When an O atom (neighbours Zn at 1.91 Å (which has 4 O), In at 2.08 Å (6 O), In at 2.13 Å (6 O)) in amorphous InZnO_x (In/Zn = 1/5) (melt-quench model no. 5, without defects) is calculated with LAK ΔSCF on r2SCAN geometries (remark: not checked against measurements; a learned potential made the glass), the O 1s chemical shift in binding energy, referenced to the average of all O sites in the defect-free film is -0.48 eV.
When an adlayer of CO on Si/Ti-terminated Ti5Si3(0001) (1.44 nm² cell) is calculated with rev-vdW-DF2 (remark: not checked against measurements), the mean adsorption energy per adsorbate at 2.8 per nm² (negative values mean binding) is -2.21 eV and the mean adsorption energy per adsorbate at 4.2 per nm² (negative values mean binding) is -1.84 eV.
We ran DD-PBE0 on HSE06 geometries on a N interstitial next to a Ge atom occupying a Ga lattice site in hexagonal GaN (charge +1, spin 1/2, about C1 symmetry, nucleus: Ge with 4 N at 1.80 to 1.88 Å, part of the defect, 2.66 Å from the atom with the most spin) (remark: the sign means little, as η is near 1) and found that its germanium-73 quadrupole coupling constant (QCC) is 15.3 MHz.
When an O vacancy defect next to an O vacancy defect in monoclinic HfO₂ (4-fold Hf-coordinated O site (mean distance 2.20 Å) and 3-fold Hf-coordinated O site (mean distance 2.08 Å), total magnetic moment 0 μB for q = +2 and 1 μB for q = +1, metastable configuration for q = +2) is calculated with DD-r2SCAN + one-dimensional multiphonon theory with HSE06 coupling (remark: the pair isn't bound at some charges; other routes probably dominate; depends on where the coupling is taken; such values missed their lab check badly, and real capture can be far faster), the electron capture cross section by direct multiphonon emission at 300 K for the defect in charge state +2 is 1.4e-21 cm².
When the reaction Ge-Se + HBr → Ge-Br + H-Se of one molecule with one Ge-Se bond in GeSe₂ in the amorphous state (at a typical 2.65 Å bond making Ge–Se–Ge angles of 97° and 105°, target Ge bonded to 3 Se, leaving Se to 3 Ge) is calculated with r2SCAN+rVV10 (remark: this method missed its lab check on reaction energies; a learned potential made the glass; the attacked bond doesn't fully break), the reaction energy ΔE referenced to the isolated molecule and the bare glass, negative if favorable is 0.69 eV.
When a C atom (bonded to O and 2 C, and to O of the surface) of intact adsorbed hexafluoroacetylacetone (enol) on La₂O₃(0001) (hexagonal, hydroxylated, 10.0 OH/nm²) (coverage 0.83 × 10¹⁴ cm⁻²) is calculated with r2SCAN ΔSCF on r2SCAN+rVV10 geometries (remark: not checked against measurements; one of several forms of this termination; the surface is metastable, as it has a lower form; a bond of the surface opens), the initial-state part of the C 1s shift (relative to C bonded to O and 2 C in gaseous Hhfac, 1.23, 1.43 and 1.54 Å from its heavy neighbours) is -1.38 eV.
When MoCl₄ adsorbed on the Mo(321) surface precovered with 16.2 × 10^14 B atoms/cm² (supercell area of 1.11 nm²) is calculated with optB88-vdW//rev-vdW-DF2 (remark: the same calculation in rev-vdW-DF2 missed its lab check on clean surfaces; a pose with a barely broken bond is lower; an adsorbed state may be short-lived; it may split as it lands; the search may have missed a lower arrangement of the layer), the adsorption energy E_ads (negative = bound) is -3.36 eV and the adsorption energy relative to that on the clean surface (positive = destabilized) is 2.54 eV.
We ran r2SCAN+rVV10 on r2SCAN geometries on an extra Ba atom in amorphous Si2N2O (charge 0, mean over cells' lowest sites) (remark: not checked against measurements; a learned potential made the glass; the guest binds to a flaw of the glass in some cells) and found that its solution energy relative to bulk Ba is -2.39 eV and its solution energy (atomic Ba reference) is -4.59 eV.
We ran r2SCAN+rVV10 on polar orthorhombic (Pca21) ZrO2 with Sc on 3.12% of the cation sites and H on 1.56% of the anion sites (stress-free, one quasi-random Zr31ScO63H cell, single domain, axis 1 the long one and 3 along the polarization as counted from fluorite) and found that its clamped-ion piezoelectric stress constant e33 is 0.65 C/m2, its e33 − e33^(0), with e33^(0) the clamped-ion term is -2.20 C/m2 and its clamped-ion elastic stiffness C33 is 419 GPa.
We ran ωB97M-V/SMD//B3LYP-D4 on the fourth transition state in the aqueous cleavage of the Si-N bond of Si(NH2)F2-N(SiH3)2 (a cluster model of silicon nitride) by H2F3⁻ (3 further explicit waters, etchant at 1 mol/L, associative path; at this point: 2 H transfers) and found that its Si–N(leaving group) Wiberg bond index is 0.54, its IAO net charge q(Si) of the central atom is 1.92 e and its IAO charge q(N) of the leaving atom is -1.21 e.
We ran r2SCAN+rVV10 on sphalerite-type ZnO with Na and Ga occupying 8.33% and 8.33% of the cation sublattice, respectively (zero pressure, one Zn₄₀Na₄Ga₄O₄₈ SQS) and found that its average QTAIM atomic charge of Zn is 1.28 e, its average QTAIM atomic charge of Ga is 1.90 e, its average QTAIM atomic charge of Na is 0.85 e and its average QTAIM atomic charge of O is -1.29 e.
We ran r2SCAN+rVV10 on a neutral S atom on Si's site in clean Si(001)-2×1, with its top layer of Sb (2.36 nm² cell) and found that its mean host–S bond length for substitutional S in the fourth atomic layer under a dimer row is 2.43 Å, its mean distance from sulfur in the sixth atomic layer to its bonded host neighbours is 2.46 Å and its average S–host bond length, ninth atomic layer is 2.46 Å.
We ran r2SCAN+rVV10//rev-vdW-DF2 on Cl atom adsorbed on the mixed Al/Ir-terminated IrAl(110) surface with 7.8 Cl/nm² preadsorbed (supercell area of 1.02 nm²) (remark: the same calculation in rev-vdW-DF2 missed its lab check on clean surfaces; the layer rearranges into a higher form than its reference, and a lower one may exist) and found that its adsorption energy E_ads (negative = bound) is -2.20 eV and its adsorption energy relative to that on the clean surface (positive = destabilized) is 1.18 eV.
When the reaction Rh(hfac)(CO)2(g) + 7/4 O3(g) → Rh(s) + 5/4 CF4(g) + 23/4 CO(g) + 7/4 O2(g) + HF(g) (hfac: hexafluoroacetylacetonate) is calculated with optB88-vdW//rev-vdW-DF2 (remark: this method missed its lab check, putting depositions too far uphill), the electronic energy of reaction is -1.93 eV, the Gibbs free energy of reaction at 200 °C and 1 bar partial pressure of each gas is -7.48 eV, the Gibbs free energy of reaction at 300 °C and 1 bar partial pressure of each gas is -8.54 eV and the Gibbs free energy of reaction at 400 °C and 1 bar partial pressure of each gas is -9.59 eV.
We ran r²SCAN on a Ga atom (bonded to 4 O; to 5 O without the defect; 2.30 Å from the defect) at an O vacancy (charge 0; the missing O was bonded to 1 In, 2 Ga and 1 Zn; nearest metals In at 1.6 Å, Ga at 1.7 Å, Ga at 2.3 Å, Zn at 2.8 Å and Ga at 3.4 Å) in amorphous InGaZnO_x (In/Ga/Zn molar ratio 2/3/1) (remark: not checked against measurements; a learned potential made the glass; with the core hole its sign may differ) and found that its initial-state ΔBE(Ga 1s) vs. the Ga mean in the defect-free film is 0.52 eV and its ΔE_B(Ga 1s, initial state) with respect to the same site in the defect-free cell is 0.28 eV.
We ran rev-vdW-DF2 on the band of the C-O stretch of CO bonded to Ni and Ru (2 modes per cell) at the reacting site after the step Ni(CO)4 → Ni(CO)3* + CO* on adsorbate-free Ru(0001) (1.0 nm² surface cell) (remark: the product may have lower forms) and found that its bond length averaged over the stretching bonds is 1.175 Å.
We ran HSE on interstitial O near the interface of amorphous HfO2 on amorphous InGa3Zn2O8 (0.7 Å into the amorphous HfO2 from interface 1, bonded to 1 O at charge +2, bonded to 2 Hf + 2 Zn at charge -2) (remark: one site in one model; a metastable level; includes a wider rearrangement of the stack; this method missed its lab check; includes rebonding) and found that its vertical transition level relative to the a-InGa₃Zn₂O₈ valence band maximum, q = -1 → -2 is 3.40 eV, its Franck-Condon relaxation energy in charge state -2 after the vertical transition from -1 is 1.86 eV and its offset ΔQ of the potential energy minima in the configuration coordinate diagram, -1/-2 is 9.5 amu^½ Å.
We ran r²SCAN on Cl-doped amorphous Ga-Zn-O (one Cl_O, Ga:Zn = 5:1) (O site, d(O–Ga) = 1.81, 1.92 Å and d(O–Zn) = 2.02 Å in the pristine structure, E_F = E_CBM, chemical potentials from ½Cl₂ and ½O₂) (remark: a learned potential made the glass; not checked against measurements; one site in one model) and found that its formation energy in charge state +1 is 2.44 eV.
We ran ωB97X-D3(BJ) on the TS of the protolysis PtF₆(g) + CH₃CH₂OH(g) → Pt(CH₃CH₂O)F₅(g) + HF(g) (triplet pathway, step 1 of 2) and found that its d(Pt–F) for the bond broken by the reaction is 2.13 Å, its Mayer bond order for the platinum–fluorine bond that undergoes cleavage in the reaction is 0.31, its d(H–O) for the bond broken by the reaction is 3.34 Å, its Mayer bond order for the hydrogen–oxygen bond that undergoes cleavage in the reaction is 0.00, its separation of the platinum and oxygen atoms between which the reaction forms a bond is 3.65 Å and its bond order (Mayer) of the Pt–O bond formed on going from reactants to products is 0.03.
When an interstitial O2 molecule in amorphous In-Ga-Zn oxide (In:Ga:Zn = 1:3:2) (mean over sites beside voids) is calculated with HSE (remark: a learned potential made the glass; not checked against measurements, and a related check on crystals missed), the effective U of the defect is 0.14 eV.
We ran PBEsol ΔSCF on r2SCAN+rVV10 geometries on a surface Au atom (bonded to 9 Au, and to Si of the adsorbate; 0.1 Å above the adsorbate-free surface's top heavy atom) beside the adsorbed product of the step SiH2Cl2 → SiH2Cl* + Cl* on adsorbate-free Au(111) (coverage 0.86 × 10¹⁴ cm⁻²) (remark: its lab check passed, but had no case like this; the real surface's full reconstruction is left out; the product may have lower forms) and found that its Au 4f7/2 core-level binding energy relative to E_F (calibrated against one experimental peak) is 84.26 eV and its ΔBE(Au 4f7/2) vs. the substrate peak is 0.32 eV.
When gaseous S(NMe2)2 (name: bis(dimethylamido)sulfur) is calculated with ωB97M-V//ωB97X-D3(BJ) (remark: not checked against measurements; the ion is at best metastable), the adiabatic EA with the anion optimized to a complex of weakly interacting fragments is -0.45 eV and the negative-ion vertical detachment energy (ion made up of loosely held fragments) is 2.07 eV.
We ran TASK on an In vacancy near the interface of Al2O3 on In-terminated InP(001) (1.2 Å into the InP from interface 1, the upper cation-terminated (001) face of InP against Al2O3, at a site bonded to 2 O + 2 P) (remark: one site in one model; the same calculation in HSE06 missed its lab check) and found that its effective correlation energy U for defect charge q = -2 is -0.05 eV.
When the wet-chemical step in which aqueous HF₂⁻ breaks the Si-Br bond on post-halogen-etch silicon (modeled as the cluster Si(SiH₃)₃-Br) (associative attack at 1 molar etchant, with 4 more water molecules included explicitly) is calculated with ωB97M-V/SMD//B3LYP-D4 (remark: this method missed its lab check; rough, as its top isn't a saddle), the ΔG‡ at 25 °C (maximum rise in G from the reactants or any prior minimum) is 16.3 kJ mol⁻¹ and the per-bond log10 TST rate (rate in s⁻¹) for 1 M etchant at T = 25 °C is 9.9.